First-principles data

compound & space group & theory & result & lab value \\
\hline
FeF$_{3}$ & P6/mmm & r2SCAN+U & mass density 3.01 g cm⁻³; energy relative to the most stable decomposition products 19 meV atom⁻¹ & FeF3 (R-3c): density 3.52 g/cm³ (293 K) \\
CaCoN & P4$_{2}$/mmc & r²SCAN & V/N 15 Å^3/atom & - \\